{"formula": "clean (110) surface of molybdenum in comparison with amorphous SiO2 bearing 4.1 OH per square nanometer", "case": "initial uptake of Mo(CO)6 after the inhibitor butanoic acid (100 Pa; a layer with a one-molecule gap in each cell wherever it stays), precursor at 10 Pa", "xc": "transition-state theory on optB88-vdW//r²SCAN+rVV10 (no better than guessing on published processes)", "remark": "r2SCAN+rVV10 missed its lab check on sticking probabilities; first steps on ideal surfaces, not a film's selectivity; one patch of a glass that a learned potential made; the limits are for a further step that takes 1 s or no time; the slab has a lower form; this approach missed its lab check on selectivity; uptake on Mo(110) is rough; uptake on SiO2 is rough", "lower limit of log_10[R_uptake(Mo(110))/R_uptake(SiO2)] at 150 °C": 2.7, "upper limit of log10(R_Mo(110)/R_SiO2) for uptake at 150 °C": 7.7}